We ran r²SCAN+rVV10 on monoclinic C11H10N2O2 (P21, monoclinic) and found that its formation energy is -0.2 eV/atom.

When tetragonal ordered W0.5Mo0.5Si2 (P4/mmm, tetragonal) is calculated with r²SCAN, the real part of the dielectric function at 633 nm is 23 and the imaginary dielectric function ε_2(633 nm) is 7.1.

We ran r²SCAN on tetragonal ErPS4 (I41/acd, tetragonal) (remark: 4f levels left out) and found that its band gap pressure coefficient is 25.8 meV/GPa, its calculated ∂E_g/∂(ln V) is -1.20 eV, its calculated dE_g^dir/d ln V is -1.34 eV and its bulk modulus is 46.4 GPa.

We ran r²SCAN on Y2MgIn3 (Fmmm) and found that its mean net atomic charge of Y from Bader analysis is 1.37 e, its mean net atomic charge of Mg from Bader analysis is 1.35 e and its mean net atomic charge of In from Bader analysis is -1.36 e.

We ran r²SCAN+rVV10 on monoclinic SrSn2Bi2 (P21/m, monoclinic) and found that its Sr 4d PDOS at E_F (states/eV/Sr atom) is 0.22, its Sn 5s PDOS at E_F (states/eV/Sn atom) is 0.061, its Sn 5p PDOS at E_F (states/eV/Sn atom) is 0.26, its Bi 6s PDOS at E_F (states/eV/Bi atom) is 0.032 and its Bi 6p PDOS at E_F (states/eV/Bi atom) is 0.40.

We ran r²SCAN on monoclinic Li2MoO3(TeO3) (P21/c, monoclinic) and found that its number of 2p electrons per oxygen atom in filled states is 4.9 and its band center ε_2p − E_VBM of occupied O states is -2.47 eV.

We ran r²SCAN on orthorhombic ordered Hf0.5Zr0.5Si (Pmn21, orthorhombic) and found that its bulk modulus is 154 GPa.

We ran r²SCAN on orthorhombic Sr2AgF8 (Immm, orthorhombic) and found that its atomic volume is 13 Å³/atom.

When trigonal Sr2Ca4La (P3m1, trigonal) is calculated with r²SCAN, the ħω_p is 0.99 eV, the Fermi velocity v_F (rms) is 1.95 ×10⁵ m/s, the ρλ is 116 ×10⁻¹⁶ Ω m², the minimum plasma frequency is 0.14 eV, the maximum plasma frequency is 1.20 eV and the product of resistivity and electron mean free path along the most favourable axis is 78.4 ×10⁻¹⁶ Ω m².

We ran r²SCAN+rVV10 shifted to the HSE06 gap on triclinic C11H6ClMnO4S (P-1, triclinic) and found that its refractive index (589 nm, 42° from c) is 1.82, its index of refraction at 36° to the a-axis for a wavelength of 589 nm is 1.94 and its refractive index (589 nm, 48° from c) is 2.06.

We ran r²SCAN on TiCo5 (Cmmm) and found that its shear modulus is 81.2 GPa, its Young's modulus is 214 GPa, its Poisson ratio is 0.32, its volumetric mass density is 8.31 g/cc, its bulk modulus is 193 GPa and its universal anisotropy index A^U is 3.3.

We ran r²SCAN on tetragonal VFe2Pt9 (P4/mmm, tetragonal) and found that its atomic volume is 15 Å³/atom.

When tetragonal La2Pd3GaSi4 (P-4m2, tetragonal) is calculated with r²SCAN, the lanthanum electric field gradient (V_zz) is 5.54 ×10²¹ V/m², the electric field gradient asymmetry η at the lanthanum nucleus is 0.83, the magnitude of C_Q(La) is 27.6 MHz, the frequency of the uppermost La NQR line is 5.48 MHz, the gallium electric field gradient (V_zz) is -5.61 ×10²¹ V/m² and the electric field gradient asymmetry η at the gallium nucleus is 0.00.

When rhombohedral Ca3MgNi14 (R3m, rhombohedral) is calculated with r²SCAN, the number of 3d electrons per nickel atom in filled states is 8.9 and the Ni 3d-band center vs. E_F (occupied states) is -1.90 eV.

When cubic TiCo4Pt (F-43m, cubic) is calculated with r²SCAN, the real part of the dielectric function at 633 nm is -6.0 and the imaginary dielectric function ε_2(633 nm) is 23.

When Ba3AsN (Pm-3m) is calculated with r²SCAN + SOC, the energy separation between the VBM and the split-off band is 0.094 eV, the valence-band spin splitting is 0.00 meV, the spin-splitting coefficient α_VB is 0.00 eV Å, the conduction-electron spin splitting is 0.00 meV and the conduction-band spin-splitting coefficient α is 0.00 eV Å.

We ran r²SCAN+U on Ni3OF5 (Pmn21) and found that its band gap pressure coefficient is -36.0 meV/GPa, its calculated ∂E_g/∂(ln V) is 4.34 eV, its calculated dE_g^dir/d ln V is 4.15 eV, its d(log moment)/d(log volume) is 0.05 and its bulk modulus is 121 GPa.

When Ba2SrIn3 (Cmmm) is calculated with r²SCAN, the colour parameter L* is 83, the color coordinate a* is -2, the b* (CIELAB color) is 0.00 and the C*_ab is 2.

We ran r²SCAN+rVV10 on rhombohedral MgIn12Bi7 (R-3, rhombohedral) and found that its calculated band gap including spin-orbit coupling is 0.00 eV.

When trigonal nickel trichloride (P312, trigonal) is calculated with r²SCAN+U+rVV10, the Weiss temperature θ_W is -8.7 K.

We ran r²SCAN+U on trigonal Ba2AlV2F11 (P32, trigonal) and found that its formation energy is -3.7 eV/atom.

We ran HSE on monoclinic Mg2FeO3 (Cm, monoclinic) and found that its calculated E_g (direct) is 3.38 eV.

We ran r²SCAN on Y8PdAg2 (C2/m) and found that its Y 4d PDOS at E_F (states/eV/Y atom) is 0.90, its Pd 4d PDOS at E_F (states/eV/Pd atom) is 0.34 and its Ag 4d PDOS at E_F (states/eV/Ag atom) is 0.051.

When rhombohedral Cu3VTe3S (R3m, rhombohedral) is calculated with r²SCAN, the number of 3d electrons per copper atom in filled states is 9.7, the band center ε_3d − E_VBM of occupied Cu states is -2.89 eV, the number of 3d electrons per vanadium atom in filled states is 4.0, the band center ε_3d − E_VBM of occupied V states is -2.45 eV, the number of 5s electrons per tellurium atom in filled states is 1.8 and the band center ε_5s − E_VBM of occupied Te states is -11.67 eV.

When tetragonal SrCa2MgPd (P4/mmm, tetragonal) is calculated with r²SCAN, the net magnetization is 0.1 Bohr magnetons per atom.

We ran r²SCAN on tetragonal Sr2Au3Zn4In (P-4m2, tetragonal) and found that its bulk modulus is 68 GPa.

When Sb2OS2 (Cmc21) is calculated with r²SCAN+rVV10, the in-plane electron effective mass is 0.43 m_e, the electron effective mass for density of states calculations is 0.33 m_e, the conduction-band effective DOS at room temperature is 4.8e+18 cm^-3, the energy separation to the next conduction band is 0.74 eV, the m_h* is 0.44 m_e and the in-plane hole effective mass is 0.62 m_e.

When orthorhombic CuMgRhO4 (Imma, orthorhombic) is calculated with r²SCAN+U, the ⟨V_Bader⟩(Cu) is 9.2 Å³, the ⟨V_Bader⟩(Mg) is 5.4 Å³, the ⟨V_Bader⟩(Rh) is 10.8 Å³ and the ⟨V_Bader⟩(O) is 12.9 Å³.

When KNiFe(PO4)2 (P21/c) is calculated with r²SCAN+U, the calculated electronic band gap is 2.6 eV.

When triclinic Lu4B3C4 (P-1, triclinic) is calculated with r²SCAN, the ħω_p is 3.49 eV, the Fermi velocity v_F (rms) is 6.04 ×10⁵ m/s, the ρλ is 25.4 ×10⁻¹⁶ Ω m², the minimum plasma frequency is 2.23 eV, the maximum plasma frequency is 4.17 eV and the product of resistivity and electron mean free path along the most favourable axis is 18.6 ×10⁻¹⁶ Ω m².

When hexagonal RaBe3O4 (P-62c, hexagonal) is calculated with r²SCAN, the ⟨V_Bader⟩(Ra) is 25.4 Å³, the ⟨V_Bader⟩(Be) is 1.5 Å³ and the ⟨V_Bader⟩(O) is 14.9 Å³.

When Tl2Ag2USe4 (C2/m) is calculated with r²SCAN+rVV10, the net magnetization is 0.0 Bohr magnetons per atom.